formula & symmetry & case & functional & result \\
\hline
D0a NbNi3 & - & biaxial ε∥ = +0.8%, (010) plane & r2SCAN & longest Nb–neighbour distance in the first coordination sphere 2.631 Å; strain along the (010) plane normal -0.596 % \\
Nb2PdS4Se2 & C2/m, #12 & -1% [010] uniaxial strain & r2SCAN+D3(BJ) & longest Nb–neighbour distance in the first coordination sphere 2.616 Å; average transverse strain 0.169 % \\
Nb2Pd & Fmmm & +1% biaxial strain in the (100) plane & r2SCAN & longest Nb–neighbour distance in the first coordination sphere 3.154 Å; strain along the (100) plane normal -1.409 % \\
Ta3NbRh4In2 intermetallic & Amm2, #38 & biaxial ε∥ = +1.6%, (010) plane & r2SCAN & longest Nb–neighbour distance in the first coordination sphere 3.413 Å; strain along the (010) plane normal -1.520 % \\
W8NbMo intermetallic & P-1, #2 & biaxial ε∥ = -3%, (001) plane & r2SCAN & longest Nb–neighbour distance in the first coordination sphere 2.796 Å; strain along the (001) plane normal 2.720 % \\
NbPt & Amm2 & -0.5% uniaxial strain along [001] & r2SCAN & longest Nb–neighbour distance in the first coordination sphere 3.046 Å \\
Ta2Nb7 & C2/m & -2% biaxial strain in the (100) plane & r2SCAN & longest Nb–neighbour distance in the first coordination sphere 3.345 Å; strain along the (100) plane normal 2.987 % \\
Nb6Cr & C2/m & +0.5% uniaxial strain along [100] & r2SCAN & longest Nb–neighbour distance in the first coordination sphere 3.388 Å; average transverse strain -0.234 % \\
Ta2NbRu6Pt3 intermetallic & C2/m, #12 & P = 2 GPa & r2SCAN & longest Nb–neighbour distance in the first coordination sphere 2.769 Å; volumetric change -0.653 % \\
aluminum niobium oxide AlNbO4 & Cmmm, #65 & +3% [100] uniaxial strain & HSE06 & longest Nb–neighbour distance in the first coordination sphere 1.999 Å; average transverse strain -0.234 % \\
double perovskite La2LiNbO6 & - & biaxial ε∥ = -1%, (001) plane & r2SCAN & longest Nb–neighbour distance in the first coordination sphere 1.991 Å; strain along the (001) plane normal 0.930 % \\
CrNb2CN2 & Immm & +3% biaxial strain in the (010) plane & r2SCAN & longest Nb–neighbour distance in the first coordination sphere 2.402 Å; strain along the (010) plane normal -1.404 % \\
TaNb4Mo intermetallic & Cmmm, #65 & - & r2SCAN & longest Nb–neighbour distance in the first coordination sphere 3.326 Å \\
Nb & Fddd, #70 & biaxial ε∥ = -0.75%, (010) plane & PBEsol & longest Nb–neighbour distance in the first coordination sphere 3.016 Å; strain along the (010) plane normal 0.935 % \\
NbVFe intermetallic & Imma, #74 & biaxial ε∥ = +1.2%, (010) plane & r2SCAN & longest Nb–neighbour distance in the first coordination sphere 3.044 Å; strain along the (010) plane normal -0.917 % \\